Relaxed structures from a DFT study of the etch step (*O)3Si(CH3) + HF(g) + H2O(g) → (*O)2SiF(CH3) + *OH + H2O(g) (HF breaking the Si-O back bond, with H2O as the proton's relay) on α-cristobalite SiO2(101) with 4.9 Si-CH3 per nm²

They can include metastable forms, forms that only their symmetry keeps from distorting, and reference structures, such as a clean host or a free molecule. Many lattices were held, and may come from another functional. Learned potentials proposed many of the starting structures, and made any amorphous part.

A slab (8 C, 1 F, 35 H, 57 O and 32 Si atoms), relaxed in r2SCAN+rVV10 with the first 40 atoms held:
133
Lattice="12.8567 0 0 -2.0524 12.6918 0 0 0 25" pbc="T T F"
H 7.08 2.814 6
H 3.353 5.987 6
H -0.375 9.16 6
H 8.755 12.333 6
H 1.73 0.184 6.474
H 10.859 3.357 6.474
H 7.132 6.53 6.474
H 3.405 9.703 6.474
O 5.86 1.102 7.332
O 2.133 4.275 7.332
O 11.262 7.448 7.332
O 7.535 10.621 7.332
Si 6.589 2.542 7.355
Si 2.862 5.715 7.355
Si -0.866 8.888 7.355
Si 8.264 12.061 7.355
Si 2.254 0.295 7.843
O 9.267 0.518 7.774
Si 11.383 3.467 7.843
O 5.539 3.691 7.774
Si 7.656 6.64 7.843
O 1.812 6.864 7.774
Si 3.929 9.813 7.843
O 10.941 10.037 7.774
O 0 2.816 7.898
O 9.129 5.989 7.898
O 5.402 9.162 7.898
O 1.675 12.335 7.898
Si 5.232 0.017 8.345
O 2.383 1.84 8.29
Si 1.505 3.19 8.345
O 11.512 5.013 8.29
Si 10.634 6.363 8.345
O 7.785 8.186 8.29
Si 6.907 9.536 8.345
O 4.058 11.358 8.29
O 7.806 2.577 8.414
O 4.078 5.75 8.414
O 0.351 8.923 8.414
O 9.481 12.096 8.414
Si 9.102 1.721 8.842
Si 5.376 4.893 8.841
Si 1.649 8.066 8.842
Si 10.779 11.239 8.84
O 10.41 2.671 8.869
O 6.681 5.847 8.866
O 2.954 9.019 8.866
O -0.773 12.192 8.867
O 5.268 0.641 9.838
O 1.552 3.806 9.841
O 10.677 6.982 9.841
O 6.965 10.148 9.841
O 8.889 1.13 10.333
O 5.164 4.287 10.317
O 1.435 7.475 10.325
O 10.564 10.637 10.319
Si 4.738 0.39 11.341
Si 1.013 3.55 11.341
Si 10.142 6.717 11.34
Si 6.425 9.899 11.339
O 0.242 2.13 11.364
O 9.385 5.292 11.363
O 5.641 8.492 11.387
O 1.94 11.651 11.386
O -0.016 4.725 11.748
O 5.416 11.1 11.725
Si 9.545 1.3 11.794
O 3.714 1.558 11.769
O 7.272 3.771 11.828
Si 5.811 4.46 11.786
O 3.547 6.947 11.825
Si 2.085 7.633 11.795
O 9.112 7.889 11.761
O -0.172 10.121 11.818
Si -1.637 10.799 11.784
O 10.999 0.607 11.851
O 5.98 6.021 12.183
O 2.245 9.186 12.225
O -1.483 12.356 12.201
O 9.684 2.843 12.251
O 5.97 0.433 12.394
Si 12.502 0.993 12.352
O 2.214 3.575 12.424
Si 8.753 4.18 12.364
O 11.352 6.752 12.416
Si 5.036 7.334 12.35
O 7.632 9.931 12.419
Si 1.312 10.514 12.359
O 4.828 3.742 12.84
O 1.11 6.89 12.846
O 10.249 10.061 12.841
Si 5.209 12.256 12.84
O 8.577 0.55 12.875
Si 3.546 2.747 12.871
Si -0.183 5.908 12.852
Si 8.953 9.082 12.854
C 12.461 1.537 14.114
C 8.666 4.778 14.102
C 4.966 7.851 14.119
C 1.219 11.073 14.114
H 7.823 5.467 14.204
H 0.355 11.732 14.242
H 11.616 2.21 14.286
H 4.097 8.493 14.287
H 0.516 2.06 14.41
H 9.571 5.309 14.408
H 5.855 8.402 14.436
H 2.105 11.624 14.436
H 8.954 1.134 14.544
H 4.238 10.786 14.536
C 5 11.568 14.532
C 3.396 2.115 14.588
H 11.686 4.526 14.646
C -0.357 5.25 14.561
C 8.782 8.45 14.573
H 2.648 1.325 14.681
H 7.974 7.724 14.675
H 12.341 0.67 14.772
H 8.507 3.948 14.795
H 4.862 6.973 14.763
H 1.088 10.216 14.781
H 4.361 1.722 14.922
H 0.57 4.751 14.86
H 9.711 7.96 14.88
H 5.934 11.114 14.879
H 4.697 12.343 15.243
H 3.125 2.926 15.271
H -0.545 6.06 15.272
H 8.594 9.272 15.27
O 9.03 1.533 15.436
H 7.534 1.819 15.892
H 9.468 0.874 15.983
F 6.608 1.95 16.1

A slab (8 C, 1 F, 33 H, 56 O and 32 Si atoms), relaxed in r2SCAN+rVV10 with the first 40 atoms held:
130
Lattice="12.8567 0 0 -2.0524 12.6918 0 0 0 25" pbc="T T F"
H 7.08 2.814 6
H 3.353 5.987 6
H -0.375 9.16 6
H 8.755 12.333 6
H 1.73 0.184 6.474
H 10.859 3.357 6.474
H 7.132 6.53 6.474
H 3.405 9.703 6.474
O 5.86 1.102 7.332
O 2.133 4.275 7.332
O 11.262 7.448 7.332
O 7.535 10.621 7.332
Si 6.589 2.542 7.355
Si 2.862 5.715 7.355
Si -0.866 8.888 7.355
Si 8.264 12.061 7.355
Si 2.254 0.295 7.843
O 9.267 0.518 7.774
Si 11.383 3.467 7.843
O 5.539 3.691 7.774
Si 7.656 6.64 7.843
O 1.812 6.864 7.774
Si 3.929 9.813 7.843
O 10.941 10.037 7.774
O 0 2.816 7.898
O 9.129 5.989 7.898
O 5.402 9.162 7.898
O 1.675 12.335 7.898
Si 5.232 0.017 8.345
O 2.383 1.84 8.29
Si 1.505 3.19 8.345
O 11.512 5.013 8.29
Si 10.634 6.363 8.345
O 7.785 8.186 8.29
Si 6.907 9.536 8.345
O 4.058 11.358 8.29
O 7.806 2.577 8.414
O 4.078 5.75 8.414
O 0.351 8.923 8.414
O 9.481 12.096 8.414
Si 9.101 1.718 8.845
Si 5.376 4.895 8.843
Si 1.649 8.067 8.842
Si 10.779 11.24 8.842
O 10.408 2.667 8.87
O 6.681 5.846 8.865
O 2.954 9.022 8.864
O -0.771 12.192 8.865
O 1.536 3.821 9.834
O 10.669 6.993 9.835
O 7.002 10.13 9.837
O 5.291 0.609 9.854
O 8.859 1.107 10.328
O 5.159 4.308 10.325
O 1.437 7.482 10.326
O 10.57 10.659 10.328
H 5.45 11.905 10.897
Si 0.953 3.62 11.325
Si 10.084 6.811 11.328
Si 6.38 9.955 11.317
Si 4.712 0.489 11.36
O 0.158 2.217 11.376
O 9.254 5.429 11.383
O 5.588 8.559 11.457
O 5.319 11.171 11.512
O 1.935 11.755 11.526
O 3.647 1.674 11.64
O -0.051 4.831 11.689
O 9.102 8.042 11.687
Si 9.509 1.371 11.795
Si 5.771 4.504 11.807
Si 2.054 7.683 11.805
Si -1.661 10.877 11.802
O 10.949 0.651 11.86
O 7.227 3.805 11.879
O 3.508 6.985 11.884
O -0.194 10.207 11.869
O 9.694 2.951 12.092
O 5.942 6.066 12.201
O 2.223 9.244 12.193
O -1.511 12.444 12.18
Si 8.725 4.237 12.346
O 5.91 0.696 12.42
Si 12.445 1.059 12.357
O 2.143 3.651 12.424
O 11.28 6.814 12.422
Si 5 7.38 12.403
O 7.56 10.027 12.426
Si 1.298 10.562 12.419
Si 3.476 2.801 12.809
O 4.757 3.799 12.843
Si -0.238 5.98 12.826
O 1.041 6.981 12.848
Si 8.9 9.188 12.827
O 8.54 0.721 12.901
O 10.191 10.177 12.855
Si 7.067 0.512 13.529
H 4.383 10.877 13.952
C 12.393 1.589 14.122
C 8.71 4.719 14.124
C 4.943 7.879 14.178
C 1.209 10.996 14.209
H 11.528 2.237 14.291
H 7.841 5.354 14.322
H 0.429 2.141 14.425
H 9.602 5.272 14.424
H 4.085 8.533 14.358
H 0.37 11.674 14.39
H 2.553 1.272 14.509
F 6.866 1.739 14.54
C 3.305 2.063 14.486
C -0.391 5.277 14.519
H 7.958 7.695 14.547
H 5.84 8.418 14.491
C 8.732 8.464 14.51
C 4.904 11.655 14.513
H 11.684 4.518 14.585
H 2.117 11.479 14.574
H 5.911 11.286 14.728
H 12.29 0.719 14.777
H 4.26 1.644 14.813
H 8.615 3.831 14.755
H 0.554 4.811 14.81
H 4.832 6.998 14.817
H 9.678 8.001 14.808
H 1.041 10.094 14.804
H 3.017 2.828 15.213
H -0.616 6.063 15.247
H 8.486 9.233 15.247
H 4.389 11.814 15.464

A slab (8 C, 1 F, 33 H, 56 O and 32 Si atoms), relaxed in r2SCAN+rVV10 with the first 40 atoms held:
130
Lattice="12.8567 0 0 -2.0524 12.6918 0 0 0 25" pbc="T T F"
H 7.08 2.814 6
H 3.353 5.987 6
H -0.375 9.16 6
H 8.755 12.333 6
H 1.73 0.184 6.474
H 10.859 3.357 6.474
H 7.132 6.53 6.474
H 3.405 9.703 6.474
O 5.86 1.102 7.332
O 2.133 4.275 7.332
O 11.262 7.448 7.332
O 7.535 10.621 7.332
Si 6.589 2.542 7.355
Si 2.862 5.715 7.355
Si -0.866 8.888 7.355
Si 8.264 12.061 7.355
Si 2.254 0.295 7.843
O 9.267 0.518 7.774
Si 11.383 3.467 7.843
O 5.539 3.691 7.774
Si 7.656 6.64 7.843
O 1.812 6.864 7.774
Si 3.929 9.813 7.843
O 10.941 10.037 7.774
O 0 2.816 7.898
O 9.129 5.989 7.898
O 5.402 9.162 7.898
O 1.675 12.335 7.898
Si 5.232 0.017 8.345
O 2.383 1.84 8.29
Si 1.505 3.19 8.345
O 11.512 5.013 8.29
Si 10.634 6.363 8.345
O 7.785 8.186 8.29
Si 6.907 9.536 8.345
O 4.058 11.358 8.29
O 7.806 2.577 8.414
O 4.078 5.75 8.414
O 0.351 8.923 8.414
O 9.481 12.096 8.414
Si 9.101 1.719 8.845
Si 5.376 4.895 8.843
Si 1.649 8.067 8.842
Si 10.779 11.24 8.842
O 10.408 2.667 8.87
O 6.682 5.846 8.865
O 2.954 9.022 8.865
O -0.771 12.192 8.865
O 1.536 3.821 9.834
O 10.671 6.994 9.835
O 7.005 10.137 9.835
O 5.285 0.604 9.856
O 8.861 1.108 10.329
O 5.161 4.305 10.324
O 1.437 7.478 10.325
O 10.57 10.661 10.329
H 5.44 11.897 10.913
Si 0.958 3.618 11.327
Si 10.089 6.809 11.328
Si 6.386 9.95 11.315
Si 4.715 0.489 11.366
O 0.169 2.212 11.38
O 9.263 5.425 11.383
O 5.605 8.547 11.439
O 5.317 11.157 11.523
O 3.645 1.669 11.646
O 1.948 11.752 11.552
O -0.052 4.823 11.693
O 9.105 8.037 11.689
Si 9.516 1.369 11.793
Si 5.778 4.499 11.805
Si 2.061 7.675 11.801
Si -1.657 10.875 11.801
O 10.956 0.649 11.853
O 7.234 3.801 11.872
O 3.517 6.982 11.873
O -0.188 10.207 11.86
O 9.701 2.948 12.095
O 5.949 6.06 12.2
O 2.226 9.235 12.192
O -1.506 12.44 12.187
Si 8.731 4.235 12.346
O 5.923 0.709 12.411
Si 12.45 1.055 12.358
O 2.15 3.654 12.423
O 11.288 6.815 12.42
Si 5.009 7.376 12.391
O 7.564 10.023 12.426
Si 1.3 10.551 12.425
Si 3.481 2.801 12.811
O 4.766 3.792 12.842
Si -0.233 5.976 12.827
O 1.052 6.97 12.846
Si 8.905 9.184 12.827
O 8.549 0.717 12.901
O 10.198 10.17 12.855
Si 7.072 0.544 13.53
H 4.371 10.925 13.998
C 12.383 1.587 14.123
C 8.708 4.72 14.123
C 4.953 7.889 14.161
C 1.19 10.952 14.219
H 11.525 2.247 14.28
H 7.83 5.343 14.319
H 4.106 8.561 14.328
H 0.422 2.125 14.44
H 9.592 5.288 14.422
H 0.488 11.773 14.384
H 2.528 1.306 14.523
F 6.881 1.795 14.511
C 3.309 2.068 14.49
C -0.39 5.281 14.523
H 7.969 7.689 14.549
H 5.858 8.413 14.476
C 8.739 8.462 14.511
C 4.893 11.71 14.547
H 11.671 4.538 14.597
H 2.151 11.237 14.652
H 12.257 0.717 14.775
H 4.252 1.611 14.803
H 8.626 3.833 14.757
H 0.549 4.798 14.81
H 4.82 7.016 14.807
H 9.686 8.005 14.811
H 0.814 10.081 14.764
H 5.895 11.342 14.779
H 3.062 2.842 15.222
H -0.594 6.073 15.249
H 8.488 9.231 15.247
H 4.371 11.893 15.489

A slab (8 C, 1 F, 33 H, 56 O and 32 Si atoms), relaxed in r2SCAN+rVV10 with the first 40 atoms held:
130
Lattice="12.8567 0 0 -2.0524 12.6918 0 0 0 25" pbc="T T F"
H 7.08 2.814 6
H 3.353 5.987 6
H -0.375 9.16 6
H 8.755 12.333 6
H 1.73 0.184 6.474
H 10.859 3.357 6.474
H 7.132 6.53 6.474
H 3.405 9.703 6.474
O 5.86 1.102 7.332
O 2.133 4.275 7.332
O 11.262 7.448 7.332
O 7.535 10.621 7.332
Si 6.589 2.542 7.355
Si 2.862 5.715 7.355
Si -0.866 8.888 7.355
Si 8.264 12.061 7.355
Si 2.254 0.295 7.843
O 9.267 0.518 7.774
Si 11.383 3.467 7.843
O 5.539 3.691 7.774
Si 7.656 6.64 7.843
O 1.812 6.864 7.774
Si 3.929 9.813 7.843
O 10.941 10.037 7.774
O 0 2.816 7.898
O 9.129 5.989 7.898
O 5.402 9.162 7.898
O 1.675 12.335 7.898
Si 5.232 0.017 8.345
O 2.383 1.84 8.29
Si 1.505 3.19 8.345
O 11.512 5.013 8.29
Si 10.634 6.363 8.345
O 7.785 8.186 8.29
Si 6.907 9.536 8.345
O 4.058 11.358 8.29
O 7.806 2.577 8.414
O 4.078 5.75 8.414
O 0.351 8.923 8.414
O 9.481 12.096 8.414
Si 9.1 1.718 8.845
Si 5.378 4.894 8.845
Si 1.648 8.065 8.839
Si 10.781 11.241 8.842
O 10.408 2.67 8.867
O 6.684 5.844 8.867
O 2.954 9.023 8.875
O -0.77 12.194 8.866
O 5.272 0.624 9.849
O 1.525 3.812 9.839
O 10.664 6.983 9.841
O 6.964 10.141 9.837
O 8.859 1.122 10.321
O 5.17 4.306 10.334
O 1.431 7.45 10.311
O 10.599 10.654 10.33
Si 0.953 3.563 11.326
Si 10.091 6.739 11.33
O 5.722 8.304 11.271
Si 6.347 9.803 11.292
Si 4.725 0.416 11.351
O 0.179 2.147 11.362
O 9.321 5.314 11.351
H 4.255 10.495 11.525
O 2.032 11.629 11.463
O 5.148 10.846 11.629
O 3.586 1.522 11.675
O -0.064 4.748 11.733
O 9.07 7.923 11.731
O 10.952 0.583 11.831
Si 9.492 1.271 11.795
Si 5.773 4.411 11.829
O 3.526 6.919 11.84
Si 2.069 7.611 11.783
Si -1.658 10.84 11.818
O 7.245 3.747 11.898
O -0.177 10.19 11.908
O 9.662 2.834 12.209
O 2.25 9.175 12.167
O -1.524 12.396 12.248
O 5.902 5.935 12.349
O 5.891 0.62 12.446
Si 12.428 1.015 12.356
O 2.163 3.593 12.404
Si 8.751 4.175 12.357
O 11.295 6.763 12.418
Si 5.027 7.305 12.35
O 7.531 9.939 12.388
Si 1.337 10.505 12.41
Si 3.45 2.687 12.807
O 4.784 3.611 12.823
Si -0.231 5.928 12.841
O 1.064 6.911 12.831
Si 8.874 9.121 12.822
O 10.178 10.095 12.823
O 8.536 0.516 12.85
Si 7.074 0.44 13.528
C 4.951 8.061 14.028
H 4.292 8.934 14.014
C 12.308 1.612 14.098
C 8.762 4.781 14.103
H 11.448 2.281 14.186
C 1.37 10.96 14.19
F 4.87 11.716 14.245
H 7.832 5.315 14.317
H 9.588 5.473 14.286
H 0.333 2.164 14.428
H 5.926 8.404 14.378
H 0.752 11.839 14.384
C 3.217 1.996 14.497
H 6.713 2.686 14.479
C 8.711 8.471 14.536
H 2.39 11.168 14.527
H 2.314 1.385 14.554
C -0.388 5.282 14.557
H 7.966 7.676 14.608
H 11.664 4.553 14.658
H 12.151 0.772 14.782
H 4.062 1.367 14.781
H 8.846 3.957 14.815
H 4.554 7.348 14.757
H 0.976 10.134 14.791
C 6.929 1.691 14.873
H 0.547 4.799 14.857
H 9.67 8.062 14.868
H 3.132 2.799 15.235
H 8.427 9.27 15.227
H -0.58 6.101 15.257
H 7.861 1.733 15.444
H 6.132 1.428 15.573

A slab (8 C, 1 F, 33 H, 56 O and 32 Si atoms), relaxed in r2SCAN+rVV10 with the first 40 atoms held:
130
Lattice="12.8567 0 0 -2.0524 12.6918 0 0 0 25" pbc="T T F"
H 7.08 2.814 6
H 3.353 5.987 6
H -0.375 9.16 6
H 8.755 12.333 6
H 1.73 0.184 6.474
H 10.859 3.357 6.474
H 7.132 6.53 6.474
H 3.405 9.703 6.474
O 5.86 1.102 7.332
O 2.133 4.275 7.332
O 11.262 7.448 7.332
O 7.535 10.621 7.332
Si 6.589 2.542 7.355
Si 2.862 5.715 7.355
Si -0.866 8.888 7.355
Si 8.264 12.061 7.355
Si 2.254 0.295 7.843
O 9.267 0.518 7.774
Si 11.383 3.467 7.843
O 5.539 3.691 7.774
Si 7.656 6.64 7.843
O 1.812 6.864 7.774
Si 3.929 9.813 7.843
O 10.941 10.037 7.774
O 0 2.816 7.898
O 9.129 5.989 7.898
O 5.402 9.162 7.898
O 1.675 12.335 7.898
Si 5.232 0.017 8.345
O 2.383 1.84 8.29
Si 1.505 3.19 8.345
O 11.512 5.013 8.29
Si 10.634 6.363 8.345
O 7.785 8.186 8.29
Si 6.907 9.536 8.345
O 4.058 11.358 8.29
O 7.806 2.577 8.414
O 4.078 5.75 8.414
O 0.351 8.923 8.414
O 9.481 12.096 8.414
Si 9.1 1.719 8.843
Si 5.377 4.896 8.846
Si 1.648 8.066 8.84
Si 10.781 11.24 8.846
O 10.408 2.667 8.871
O 6.683 5.845 8.865
O 2.952 9.02 8.864
O -0.772 12.195 8.863
O 1.52 3.823 9.832
O 10.661 6.994 9.835
O 7.012 10.141 9.83
O 5.3 0.603 9.859
O 8.838 1.109 10.322
O 5.166 4.326 10.34
O 1.425 7.455 10.311
O 10.599 10.665 10.338
H 5.389 11.862 10.832
Si 0.928 3.626 11.319
Si 10.065 6.811 11.324
Si 6.346 9.941 11.29
Si 4.692 0.477 11.353
O 0.133 2.223 11.381
O 9.246 5.416 11.367
O 5.586 8.519 11.372
O 5.256 11.133 11.452
O 1.885 11.757 11.492
O 3.636 1.679 11.608
O -0.076 4.835 11.686
O 9.076 8.033 11.687
Si 9.473 1.348 11.796
Si 5.75 4.515 11.835
Si 2.039 7.673 11.789
Si -1.68 10.89 11.832
O 10.92 0.644 11.854
O 7.207 3.819 11.942
O 3.491 6.975 11.883
O -0.217 10.224 11.972
O 9.652 2.927 12.12
O 2.208 9.239 12.135
O -1.543 12.459 12.211
O 5.904 6.067 12.268
Si 12.407 1.07 12.362
O 2.128 3.664 12.406
Si 8.723 4.244 12.356
O 11.256 6.814 12.424
Si 4.979 7.407 12.386
O 7.507 10.007 12.418
Si 1.311 10.561 12.427
O 5.86 0.658 12.455
Si 3.445 2.791 12.785
Si -0.256 5.987 12.823
O 1.022 6.987 12.839
Si 8.856 9.186 12.821
O 10.136 10.189 12.848
O 8.499 0.672 12.884
O 4.74 3.771 12.856
Si 7.037 0.483 13.546
C 12.307 1.628 14.119
C 8.773 4.775 14.124
C 4.914 8.052 14.109
H 11.425 2.262 14.247
H 4.21 8.89 14.15
C 1.402 10.968 14.218
F 4.91 11.716 14.181
H 9.603 5.453 14.329
H 2.321 1.377 14.437
C 3.206 2.017 14.437
H 0.32 2.206 14.438
H 7.847 5.301 14.377
H 5.88 8.43 14.449
C -0.407 5.288 14.519
H 7.958 7.67 14.546
C 8.7 8.469 14.508
H 2.429 11.206 14.513
H 0.761 11.814 14.475
H 6.582 2.668 14.584
H 11.66 4.539 14.591
H 4.061 1.398 14.712
H 12.2 0.769 14.787
H 8.86 3.917 14.795
H 0.536 4.813 14.807
H 4.575 7.284 14.809
H 9.661 8.052 14.822
H 1.074 10.107 14.809
C 6.835 1.667 14.942
H 3.077 2.778 15.212
H -0.618 6.079 15.245
H 8.411 9.237 15.23
H 7.764 1.724 15.516
H 6.049 1.345 15.63

A slab (8 C, 1 F, 33 H, 56 O and 32 Si atoms), relaxed in r2SCAN+rVV10 with the first 40 atoms held:
130
Lattice="12.8567 0 0 -2.0524 12.6918 0 0 0 25" pbc="T T F"
H 7.08 2.814 6
H 3.353 5.987 6
H -0.375 9.16 6
H 8.755 12.333 6
H 1.73 0.184 6.474
H 10.859 3.357 6.474
H 7.132 6.53 6.474
H 3.405 9.703 6.474
O 5.86 1.102 7.332
O 2.133 4.275 7.332
O 11.262 7.448 7.332
O 7.535 10.621 7.332
Si 6.589 2.542 7.355
Si 2.862 5.715 7.355
Si -0.866 8.888 7.355
Si 8.264 12.061 7.355
Si 2.254 0.295 7.843
O 9.267 0.518 7.774
Si 11.383 3.467 7.843
O 5.539 3.691 7.774
Si 7.656 6.64 7.843
O 1.812 6.864 7.774
Si 3.929 9.813 7.843
O 10.941 10.037 7.774
O 0 2.816 7.898
O 9.129 5.989 7.898
O 5.402 9.162 7.898
O 1.675 12.335 7.898
Si 5.232 0.017 8.345
O 2.383 1.84 8.29
Si 1.505 3.19 8.345
O 11.512 5.013 8.29
Si 10.634 6.363 8.345
O 7.785 8.186 8.29
Si 6.907 9.536 8.345
O 4.058 11.358 8.29
O 7.806 2.577 8.414
O 4.078 5.75 8.414
O 0.351 8.923 8.414
O 9.481 12.096 8.414
Si 9.101 1.718 8.845
Si 5.378 4.894 8.846
Si 1.648 8.065 8.84
Si 10.781 11.241 8.841
O 10.408 2.671 8.867
O 6.684 5.844 8.867
O 2.954 9.023 8.874
O -0.77 12.194 8.866
O 5.273 0.621 9.85
O 1.526 3.81 9.839
O 10.661 6.982 9.841
O 6.964 10.145 9.836
O 8.863 1.126 10.323
O 5.171 4.307 10.335
O 1.432 7.45 10.312
O 10.595 10.653 10.328
Si 0.95 3.572 11.327
Si 10.088 6.743 11.332
O 5.716 8.309 11.265
Si 6.342 9.808 11.289
Si 4.719 0.426 11.351
O 0.169 2.16 11.372
O 9.318 5.319 11.357
H 4.251 10.495 11.527
O 2.015 11.646 11.474
O 5.143 10.851 11.624
O 3.588 1.543 11.659
O -0.059 4.767 11.723
O 9.068 7.93 11.729
O 10.949 0.588 11.843
Si 9.489 1.274 11.8
Si 5.77 4.416 11.831
Si 2.067 7.62 11.785
Si -1.663 10.843 11.815
O 7.242 3.751 11.903
O 3.523 6.926 11.851
O -0.185 10.187 11.905
O 9.658 2.838 12.215
O 2.25 9.186 12.16
O -1.523 12.401 12.236
O 5.902 5.943 12.345
O 5.883 0.63 12.448
Si 12.429 1.019 12.361
O 2.157 3.601 12.408
Si 8.747 4.179 12.363
O 11.291 6.772 12.42
Si 5.027 7.312 12.35
O 7.524 9.941 12.388
Si 1.327 10.509 12.411
Si 3.447 2.695 12.804
O 4.779 3.623 12.829
Si -0.232 5.938 12.838
O 1.059 6.927 12.836
Si 8.869 9.126 12.82
O 10.17 10.106 12.822
O 8.529 0.519 12.85
Si 7.066 0.446 13.529
C 4.968 8.074 14.026
H 4.287 8.931 14.024
C 12.33 1.596 14.112
C 8.757 4.784 14.11
H 11.44 2.219 14.237
C 1.346 10.943 14.197
F 4.856 11.721 14.242
H 7.818 5.301 14.329
H 9.571 5.49 14.289
H 5.942 8.446 14.348
H 0.336 2.191 14.418
H 0.677 11.78 14.411
H 2.322 1.345 14.517
C 3.213 1.976 14.481
H 6.702 2.689 14.483
C -0.393 5.271 14.546
C 8.712 8.474 14.535
H 2.353 11.206 14.533
H 11.66 4.537 14.626
H 7.971 7.677 14.609
H 12.241 0.743 14.792
H 4.068 1.36 14.763
H 8.858 3.961 14.82
H 0.54 4.783 14.842
H 4.61 7.357 14.77
H 1.007 10.084 14.786
C 6.925 1.695 14.875
H 9.674 8.07 14.863
H 3.102 2.763 15.233
H 8.426 9.271 15.227
H -0.592 6.075 15.259
H 7.862 1.742 15.438
H 6.135 1.429 15.582

A slab (8 C, 1 F, 33 H, 56 O and 32 Si atoms), relaxed in r2SCAN+rVV10 with the first 40 atoms held:
130
Lattice="12.8567 0 0 -2.0524 12.6918 0 0 0 25" pbc="T T F"
H 7.08 2.814 6
H 3.353 5.987 6
H -0.375 9.16 6
H 8.755 12.333 6
H 1.73 0.184 6.474
H 10.859 3.357 6.474
H 7.132 6.53 6.474
H 3.405 9.703 6.474
O 5.86 1.102 7.332
O 2.133 4.275 7.332
O 11.262 7.448 7.332
O 7.535 10.621 7.332
Si 6.589 2.542 7.355
Si 2.862 5.715 7.355
Si -0.866 8.888 7.355
Si 8.264 12.061 7.355
Si 2.254 0.295 7.843
O 9.267 0.518 7.774
Si 11.383 3.467 7.843
O 5.539 3.691 7.774
Si 7.656 6.64 7.843
O 1.812 6.864 7.774
Si 3.929 9.813 7.843
O 10.941 10.037 7.774
O 0 2.816 7.898
O 9.129 5.989 7.898
O 5.402 9.162 7.898
O 1.675 12.335 7.898
Si 5.232 0.017 8.345
O 2.383 1.84 8.29
Si 1.505 3.19 8.345
O 11.512 5.013 8.29
Si 10.634 6.363 8.345
O 7.785 8.186 8.29
Si 6.907 9.536 8.345
O 4.058 11.358 8.29
O 7.806 2.577 8.414
O 4.078 5.75 8.414
O 0.351 8.923 8.414
O 9.481 12.096 8.414
Si 9.107 1.721 8.842
Si 5.374 4.891 8.835
Si 1.647 8.065 8.843
Si 10.771 11.238 8.837
O 10.386 2.703 8.85
O 6.677 5.848 8.863
O 2.953 9.021 8.867
O -0.775 12.187 8.87
O 1.571 3.846 9.82
O 10.688 6.977 9.843
O 5.303 0.612 9.852
O 6.938 10.14 9.859
O 9.026 1.111 10.338
O 5.178 4.258 10.304
O 1.445 7.47 10.33
O 10.489 10.615 10.296
O 11.598 1.297 11.139
Si 4.696 0.394 11.329
O 1.759 11.735 11.319
Si 1.378 3.654 11.406
O 9.744 5.108 11.416
Si 10.297 6.621 11.368
Si 6.5 9.921 11.399
O 7.471 3.848 11.543
O 5.591 8.597 11.506
Si 10.043 1.278 11.592
O 3.867 1.703 11.742
O 1.083 2.107 11.728
Si 6 4.484 11.675
O -0.202 10.038 11.671
Si -1.662 10.732 11.737
O 3.603 6.997 11.771
Si 2.143 7.676 11.773
O 0.204 4.645 11.91
O 9.186 7.673 11.888
O 5.622 11.19 11.899
O 6.096 6.066 11.989
O 2.252 9.257 12.148
Si -0.059 1.084 12.228
O -1.487 12.278 12.164
O 2.714 4 12.255
Si 8.884 4.063 12.313
Si 5.094 7.3 12.331
Si 1.225 10.524 12.264
O 9.663 2.646 12.377
O 11.561 6.757 12.362
O 7.731 9.769 12.422
O 5.829 0.233 12.479
O 10.05 0.012 12.595
Si 3.805 2.925 12.815
O 10.32 9.93 12.825
O 5.224 3.719 12.875
Si -0.02 5.915 12.906
O 1.252 6.925 12.892
Si 9.036 8.941 12.899
Si 4.842 11.903 13.109
H 9.4 0.004 13.304
F 7.866 0.188 13.952
C 12.351 1.467 13.983
H 11.644 2.298 14.039
C 8.591 4.687 14.023
H 8.049 5.636 13.981
H 3.576 9.991 14.044
C 1.02 11.076 14.019
H 0.04 11.548 14.132
C 5.067 7.463 14.172
H 1.771 11.807 14.322
C 4.264 10.75 14.409
H 11.896 0.604 14.471
H 2.597 1.59 14.486
H 0.389 1.752 14.545
C 3.429 2.297 14.503
H 4.153 7.931 14.539
H 7.977 3.975 14.583
H 9.516 4.853 14.581
C -0.271 5.34 14.636
H 5.118 6.454 14.596
H 5.916 8.029 14.559
H 11.757 4.632 14.709
C 8.892 8.4 14.653
H 1.07 10.229 14.709
H 8.052 7.726 14.823
H 5.146 10.247 14.817
H 4.305 1.774 14.9
H 9.805 7.874 14.95
H 0.629 4.832 14.994
H 3.182 3.109 15.192
H 3.791 11.297 15.228
H -0.474 6.179 15.308
H 8.777 9.266 15.312
